DFT results

second intermediate along the pathway by which H$_{3}$PO$_{4}$ breaks the Si–O bond of SiF$_{3}$-OSiH$_{3}$ (a cluster representing SiO$_{2}$) in water, 3 further explicit waters, etchant at 1 mol/L, associative path; at this point: adduct | B3LYP-D4/C-PCM | Si-O bond distance (bond to the leaving group) 1.741 Å
amorphous SiO$_{2}$ with 4.1 OH per 100 Å² of surface, reaction [C7H18NO2Si]* + Ru(tmm)(CO)3 → [C7H18NO2Si]Ru(tmm)(CO)2* + CO (Ru(tmm)(CO)3 = tricarbonyl(trimethylenemethane)ruthenium) at a full inhibitor layer of (3-aminopropyl)triethoxysilane (bound by APTES + H* → SiC7H18NO2* + C2H6O; 1.4 per nm²), 10 Pa gas pressure, 1.45 nm² cell | transition-state theory on optB88-vdW//r²SCAN+rVV10 (remark: not checked against measurements; an unconfirmed saddle; one patch of a glass that a learned potential made; other bonds change too; the slab has a lower form; with estimated vibrations) | Arrhenius activation energy of the reaction from the adsorbed state at 250 °C 1.48 eV | log10 of the first-order rate constant for reaction of the adsorbed species, in s⁻¹, at 250 °C -2.4 | log10 of the reverse rate constant in s⁻¹ at 250 °C 6.1 | log10 of the reaction probability at 250 °C -13.0
gas-phase dissociative electron attachment e⁻ + tBuSH → (CH3)2CSH + CH3⁻, parent molecule: tert-butanethiol | ωB97M-V//ωB97X-D3(BJ) (remark: not checked against measurements) | 0 K thermochemical limit for the reaction 3.45 eV
Ga-Zn-O in the amorphous phase (Ga:Zn at. ratio 5:1), O atom (bonded to 3 Ga; 3.39 Å from the defect) at an O vacancy holding one H (charge -1; as H on metal; the missing O was bonded to 2 Ga and 1 Zn; nearest metals Ga at 1.2 Å, Ga at 1.8 Å, Zn at 2.5 Å, Ga at 3.3 Å and Ga at 3.3 Å) | r²SCAN (remark: such values missed their lab check; a learned potential made the glass; metals trap two of the electrons, and in HSE06 such forms are almost never as stable as charge +1) | ¹⁷O quadrupole coupling C_Q (eQV_zz/h) 5.89 MHz | asymmetry η$_{Q}$ of the quadrupole coupling tensor 0.33